DFT results

At the HSE06 level, Cs$_2$Na$_2$HfTe$_4$ (C222) shows a theoretical band gap of 2.90 eV.

At the r²SCAN level, Sc5C (R-3m) (+1.5% shear strain between [11-20] and [1-100]) shows a density of states within about 0.2 eV of the Fermi level of 1.373 states/eV per atom, an energy relative to the unstrained cell of 0.668 meV/atom and a shear stress of 0.659 GPa.